DFT results

1. tetragonal MgHf2Au3 (P4/mmm), under 2.5 GPa: DFT-PBEsol computed bandgap 0.00 eV
2. monoclinic MgCd2SeTe2 (Cm): DFT-r2SCAN directionally averaged hole effective mass (harmonic mean) 0.321 mₑ